| crystal | system | theory | remark | initial-state shift in the 2p binding energy of one germanium atom caused by the defect centered 0.0 Å away [eV] | initial-state shift in the 2p binding energy of one silicon atom caused by the defect centered 2.4 Å away [eV] | defect-induced ΔEB(Ge 2p) (initial state, one atom 2.5 Å from the defect center, lower of 2 distinct values there) [eV] | initial-state Ge 2p core-electron binding energy shift (ΔCEBE) induced by the defect on one atom lying 2.5 Å from its centre, the higher in value of 2 classes at that radius [eV] | initial-state shift in the 1s binding energy of one oxygen atom caused by the defect centered 3.2 Å away [eV] | initial-state shift in the 1s binding energy of one oxygen atom caused by the defect centered 3.3 Å away [eV] |
|---|---|---|---|---|---|---|---|---|---|
| SiO2 on unstrained Si0.25Ge0.75(001) | Ge dangling bond (backed by two Ge and one Si) (charge -1; 0.3 Å into the Si0.25Ge0.75 from the interface; nearest its centre are Ge at 0.0 Å, Si at 2.4 Å and Ge at 2.5 Å) in a stack | PBEsol on HSE06 geometries | atoms' shifts narrowly missed their lab check; one small model of the interface; the alloy is an ordered stand-in | -1.12 | -0.66 | -0.57 | -0.51 | -0.31 | -0.50 |